DFT results

Crystal & Space group & Functional & Remark & Formation energy per atom [eV atom⁻¹] \\
\hline
NbNiPt2 & Pmmn, No. 59 & r2SCAN+rVV10 & doubtful: it includes the strain energy of another functional's geometry & -0.6 \\
CdGa2Se2Te2 & C2, No. 5 & PBEsol & - & -0.4 \\
Cd3STeSe & Cm, No. 8 & PBEsol+D3(BJ) & doubtful: it includes the strain energy of another functional's geometry & -0.4 \\
NaSnAs & P6_3mc, No. 186 & rev-vdW-DF2 & - & -0.3 \\